When monoclinic Sc4O4I3Br (Cm, No. 8) is calculated with rVV10, the theoretical minimum direct band gap is 1.984 eV.

When trigonal TaHfSi2C4 (P3m1, No. 156) is calculated with SevenNet-0 (machine-learned potential), the elastic stiffness coefficient c44 is 45.00 GPa and the VRH Poisson's ratio is 0.361.

When trigonal AlGaScN3 (P3m1, No. 156) (-1% [1-100] uniaxial strain) is calculated with PBEsol, the frequency of the lowest Γ-point optical mode (negative values denote imaginary frequencies) is 129.8 cm^-1, the κ_l,avg (300 K) is 11.03 W m⁻¹ K⁻¹, the phonon thermal conductivity κ_ph in the plane normal to c at room temperature is 12.36 W m⁻¹ K⁻¹, the κ_L along the c axis at room temperature is 8.367 W m⁻¹ K⁻¹ and the isotopically pure lattice thermal conductivity κ_pure at room temperature, averaged over x, y and z is 11.07 W m⁻¹ K⁻¹.

We ran PBEsol on trigonal Al2Ga2YLa (P-3m1, No. 164) (remark: without LO-TO splitting) and found that its highest phonon wavenumber at q = 0 (without LO–TO splitting) is 349 cm^-1.

We ran PET-OMAD-S (machine-learned potential) on Ga3BNSb3 (Amm2) and found that its Voigt–Reuss–Hill shear modulus is 36.62 GPa, its Hill-averaged Young's modulus is 93.78 GPa, its VRH Poisson's ratio is 0.281, its isotropic aggregate V_P is 4.479 km/s, its speed of sound (shear waves, polycrystal) is 2.474 km/s and its Θ_D (elastic) is 298.4 K.

We ran HSE06 on orthorhombic Sn2AgTe3 (Immm, No. 71) and found that its frequency of the lowest Γ-point optical mode (negative values denote imaginary frequencies) is 37.79 cm^-1.

We ran AM05 on NaBrF2 (P63/mmc) (-1.5% uniaxial strain along [0001]) and found that its theoretical E_g is 1.7 eV.

When L12 Fe3Pt (Pm-3m) is calculated with PBEsol, the net magnetic moment μ is 2.0 μB per atom. Experimentally, it has a saturation moment per atom of 2.24 μB (Cu3Au type, 0 K, ordered state).

We ran SCAN0 on monoclinic Ga2CdSe2Te2 (C2, No. 5) and found that its atomic volume is 29 A^3/atom.

We ran HSE06 on orthorhombic RuTi2Si2 (Immm, No. 71) and found that its frequency of the lowest Γ-point optical mode (negative values denote imaginary frequencies) is 150.1 cm^-1.

When Ga2Al2P3Sb (R3m) (+2.25% shear strain between [0001] and [1-100]) is calculated with RS-DDH, the theoretical minimum direct band gap is 0.748 eV.

We ran WC on monoclinic Lu3LiNa2S6 (C2/m, No. 12) and found that its theoretical E_g is 2.1 eV.

We ran PBEsol on hexagonal titanium diboride and found that its resistivity ρ at 300 K is 6 micro-ohm cm. When it is measured, the resistivity is 7 μΩ cm.

When rhombohedral zirconium ditelluride (ZrTe2) (R-3m, No. 166) (under 4.5 GPa) is calculated with LDA, the atomic volume is 26 A^3/atom.

We ran SevenNet-l3i5 (machine-learned potential) on orthorhombic Ba2Sr2AsBiO (Imm2, No. 44) and found that its largest normal-mode wavenumber at the simulation cell's Brillouin-zone center is 263.1 cm^-1 and its mixing energy relative to Sr4AsBiO and Ba4AsBiO in the I4mm structure is 8.527 meV/atom.

We ran HSE06 on rhombohedral PbCd3SeTe3 (R3m, No. 160) and found that its theoretical minimum direct band gap is 1.597 eV.

When Nb3Ru (Fm-3m) is calculated with HSE06, the atomic volume is 16 A^3/atom.

When trigonal VTaC (P31m, No. 157) is calculated with HSE06, the density of states within about 0.2 eV of the Fermi energy is 0.290 states/eV per atom.

We ran PBEsol on tetragonal CoNbTi4 (P4/mmm, No. 123) (strained +2.25% in shear between [001] and [100]) and found that its net magnetic moment μ is 0.0 μB per atom.

When full-Heusler Co2FeGe (+1.6% [111] uniaxial strain) is calculated with HSE06, the net magnetic moment μ is 1.5 μB per atom. When unstrained Co2FeGe (Heusler, Fm-3m) is measured, the saturation moment per atom is 1.48 μB.

When cubic PdFe3P (Pm-3m, No. 221) is calculated with HSE06, the net magnetic moment μ is 1.8 μB per atom.

When L12 Ir3Ti is calculated with r2SCAN+rVV10, the density of states within about 0.2 eV of the Fermi energy is 0.637 states/eV per atom, the mean Fermi speed is 4.971 10⁵ m/s, the unscreened plasma energy averaged over polarisation directions is 6.055 eV and the bulk resistivity × MFP, directional mean is 7.889 10⁻¹⁶ Ω m².

We ran HSE06 on Sc2GaN3 (I4/mmm) and found that its atomic volume is 11 A^3/atom.

We ran SOGGA on hexagonal InZnTi4N2 (P-6m2, No. 187) and found that its density of states within about 0.2 eV of the Fermi energy is 0.467 states/eV per atom.

We ran HISS+SOC on tetragonal SnPd2Ag2Sb (P4mm, No. 99) and found that its atomic volume is 19 A^3/atom.

When trigonal Ge4S2Se5Te (P3m1, No. 156) is calculated with rVV10, the atomic volume is 24 A^3/atom.

We ran MACE-MPA-0 (machine-learned potential) on monoclinic Pb6S2Se3Te (P2/m, No. 10) and found that its Voigt–Reuss–Hill shear modulus is 22.01 GPa, its Hill-averaged Young's modulus is 56.59 GPa, its VRH Poisson's ratio is 0.285, its isotropic aggregate V_P is 3.088 km/s, its speed of sound (shear waves, polycrystal) is 1.692 km/s and its Θ_D (elastic) is 180.6 K.

When tetragonal AlLaLi2O4 (I-42m, No. 121) is calculated with r²SCAN (remark: without LO-TO splitting), the highest phonon wavenumber at q = 0 (without LO–TO splitting) is 698 cm^-1.

We ran HSE06 on tetragonal BaLiSH (P4/nmm, No. 129) (remark: doubtful: it includes the strain energy of another functional's geometry) and found that its ΔE_f is -1.3 eV atom⁻¹.

We ran PBEsol on monoclinic Pt4Si3Ge (Pm, No. 6) (-3% [001] uniaxial strain) and found that its atomic volume is 15 A^3/atom.

When monoclinic Al3GaAsP2Sb (Cm, No. 8) is calculated with HSE06, the ΔE_f is -0.5 eV atom⁻¹.

When trigonal Al3InN4 (P3m1, No. 156) (under 4 GPa) is calculated with HSE06, the theoretical E_g is 2.6 eV.